Computed values

Q: What does r2SCAN+rVV10 give for anatase-phase TiO₂ ((001) film clamped to the lattice of SrRuO3, space group P41212, the ideal anatase cell's axes a ≤ b) (remark: this method missed its lab check; r2SCAN+rVV10 missed a lab check of how strain shifts anatase's soft mode)?
A: The soft-mode frequency along a is 217 cm-1, the soft-mode frequency along b is 217 cm-1, the soft-mode frequency along c is 108 cm-1, the soft-mode share of the ionic permittivity along a is 0.51, the soft-mode share of the ionic permittivity along b is 0.51 and the soft-mode share of the ionic permittivity along c is 0.64.

Task: estimate the DFT (LDA) result for (Al, Li) co-doped anatase TiO₂ (1 Al_Ti + 1 Li_i in 8 f.u.) (most favorable arrangement found, P222 symmetry, no external stress, a ≤ b in the ideal anatase frame) (remark: the same calculation in r2SCAN+rVV10 missed its lab check).
Answer: soft-mode frequency along a 227 cm-1, soft-mode frequency along b 227 cm-1, soft-mode frequency along c 72 cm-1, soft-mode share of the ionic permittivity along a 0.16, soft-mode share of the ionic permittivity along b 0.16 and soft-mode share of the ionic permittivity along c 0.30

Q: What does DFT (LDA) give for Mg-doped anatase TiO₂ with 2 Mg substituting for Ti and 2 oxygen vacancies per 8 formula units (most favorable arrangement found, P21 symmetry, no external stress, a ≤ b in the ideal anatase frame) (remark: the same calculation in r2SCAN+rVV10 missed its lab check; the anatase cell is probably only metastable; the anatase cell is partly reconstructed)?
A: The soft-mode frequency along a is 428 cm-1, the soft-mode frequency along b is 175 cm-1, the soft-mode frequency along c is 340 cm-1, the soft-mode share of the ionic permittivity along a is 0.19, the soft-mode share of the ionic permittivity along b is 0.12 and the soft-mode share of the ionic permittivity along c is 0.18.

Task: estimate the r2SCAN+rVV10 result for anatase TiO₂:Dy,F (1 Dy replacing Ti, 1 F replacing O, 8-formula-unit cell) (lowest-energy arrangement identified, unstressed, Cm, a ≤ b in the ideal anatase setting) (remark: this method missed its lab check; the anatase cell is probably only metastable; the cell is polar, so this may be a frozen ferroelectric's response).
Answer: soft-mode frequency along a 134 cm-1, soft-mode frequency along b 43 cm-1, soft-mode frequency along c 343 cm-1, soft-mode share of the ionic permittivity along a 0.11, soft-mode share of the ionic permittivity along b 0.13 and soft-mode share of the ionic permittivity along c 0.11

Task: estimate the r2SCAN+rVV10 result for rutile TiO₂ with 1 Ti replaced by Si in a supercell of 8 formula units (film orientation: (101), in-plane lattice: clamped to RuO₂, space group: P1̄, axes: ideal rutile cell) (remark: this method missed its lab check; r2SCAN+rVV10 missed a lab check of how strain shifts anatase's soft mode; undoped rutile TiO2 comes out much too soft).
Answer: soft-mode frequency along a 166 cm-1, soft-mode frequency along b 166 cm-1, soft-mode frequency along c 126 cm-1, soft-mode share of the ionic permittivity along a 0.36, soft-mode share of the ionic permittivity along b 0.20 and soft-mode share of the ionic permittivity along c 0.35

Task: estimate the r2SCAN+rVV10 result for rutile TiO2 with 2 Ga for Ti and 1 O vacancy in 8 formula units (lowest arrangement found, (101) film clamped to the lattice of RuO2, space group P1, the ideal rutile cell's axes) (remark: this method missed its lab check; for one orientation of the dopants; r2SCAN+rVV10 missed a lab check of how strain shifts anatase's soft mode; undoped rutile TiO2 comes out much too soft).
Answer: soft-mode frequency along a 69 cm-1, soft-mode frequency along b 69 cm-1, soft-mode frequency along c 141 cm-1, soft-mode share of the ionic permittivity along a 0.13, soft-mode share of the ionic permittivity along b 0.14 and soft-mode share of the ionic permittivity along c 0.24

Q: What does DFT (LDA) give for B1 MgO (biaxially strained (001) film, ε = +1%, space group I4/mmm, pseudo-cubic frame with a ≤ b) (remark: the same calculation in r2SCAN+rVV10 missed its lab check; r2SCAN+rVV10 missed a lab check of how strain shifts anatase's soft mode)?
A: The soft-mode frequency along a is 381 cm-1, the soft-mode frequency along b is 381 cm-1, the soft-mode frequency along c is 437 cm-1, the soft-mode share of the ionic permittivity along a is 1, the soft-mode share of the ionic permittivity along b is 1 and the soft-mode share of the ionic permittivity along c is 1.

Q: What does r2SCAN+rVV10 give for BaZrO₃ with the perovskite structure (biaxially strained (001) film, ε = 0%, space group I4/mcm, pseudo-cubic frame with a ≤ b) (remark: this method missed its lab check; its symmetry isn't settled; r2SCAN+rVV10 missed a lab check of how strain shifts anatase's soft mode)?
A: The soft-mode frequency along a is 112 cm-1, the soft-mode frequency along b is 112 cm-1, the soft-mode frequency along c is 114 cm-1, the soft-mode share of the ionic permittivity along a is 0.53, the soft-mode share of the ionic permittivity along b is 0.52 and the soft-mode share of the ionic permittivity along c is 0.51.